When ThCoGa4 (Cmcm) is calculated with PBEsol, the V/N is 17.3 Å^3/atom. We ran PBEsol on Sc2In3AlN6 (C2/m) and found that its V/N is 11.5 Å^3/atom.